Simulation summary

At the GGA-PBE level, N substituting for O (NO) (site 1 of 6) in Mg1 O6 Zn5 in P3m1 (1 in 24) (remark: doubtful) shows a maximum atom-resolved spin moment of 0.436 Bohr magnetons.

According to GGA-PBE, InGa4As3Sb2 in Imm2 (remark: without LO-TO splitting) has an ω_max(Γ) of 242 cm^-1.

At the HSE06@PBE level, Ge3 N4 O2 Si1 in P1 shows a computed widest DOS gap near the Fermi level EF of 4.782 eV and a computed HOMO-LUMO energy gap ΔEHL of 4.782 eV.

According to DFT-LDA, N substituting for C (next to 6 Nb) in HfNbAlC in P-3m1 (1 in 8) (remark: doubtful: it includes the strain energy of another functional's geometry) has a substitution energy of -1.97 eV.

At the rev-vdW-DF2 level, Bi2 Ge1 Te4 in R-3m shows an a-axis length of 4.360 Å, a lattice parameter c of 41.50 Å, a crystallographic density Dx of 7.300 g cm⁻³, a mean distance to the closest neighbouring atom of 3.049 Å and a mean interlayer spacing ⟨d⟩ of 13.83 Å. Experiment gives it a = 4.323 Å (trigonal) and a density of 7.54 g/cm³ (hexagonal).

At the PET-MAD-S 1.6+D3(BJ) (machine-learned potential) level, Mo1 S5 Se1 W2 in Cm shows a VRH shear modulus G of 39.06 GPa and a polycrystalline Young's modulus (Hill) of 95.57 GPa.

According to MACE-MPA-0 (machine-learned potential), the Cr1 N3 Sr3 (0001) surface in P63/m (7.9 Å film) has a surface energy σ of 0.55 J/m2.

At the r²SCAN level, N substituting for O (NO) (next to 1 Hf and 1 Sn) in Hf1 O4 Sn1 in Pmma (12.5% N) shows a total magnetization of the cell of 1 Bohr magnetons and a maximum atom-resolved spin moment of 0.678 Bohr magnetons.

According to WC, the O2 Sr1 Zr1 (11-20) surface in R3m (7.3 Å film) has an ionization potential of 2.57 eV.

At the r²SCAN level, the (001) surface of Ba2CuO3 in Immm (12.9 Å film) (remark: doubtful: it includes the strain energy of another functional's geometry) shows a surface energy σ of 0.45 J/m2.

At the DFT-LDA level, a neutral Ta-on-Hf antisite in HfTa2C3 in P-3m1 (48-atom cell) shows a D(E) averaged from about 0.4 eV below to about 0.4 eV above EF of 0.269 states/eV per atom.

According to revPBE, the B2 VMn (110) surface (4.0 Å film) (remark: doubtful) has a computed energy gap of 0.00 eV.

At the GLLB-SC level, Cd4TeSe3 in P-43m shows a computed energy gap of 1.16 eV.

According to HSE, Al2 La1 O6 Y1 in P4/mmm (remark: doubtful: it includes the strain energy of another functional's geometry) has an energy relative to the composition-weighted average of LaAlO3 and YAlO3 in their Pm-3m forms of 5.227 meV per atom.

At the GGA-PBE level, a neutral native Pd interstitial (Pd_i) in Cl1 Li1 O6 Pd1 in P312 (27-atom cell, from the pure elements) (remark: doubtful) shows an E_form of -2.32 eV.

According to DFT-LDA, neutral antisite Se on the Sn sublattice (SeSn) in Bi1 Sb1 Se4 Sn1 in R3m (28-atom cell, from the pure elements) has an E_form of 1.63 eV.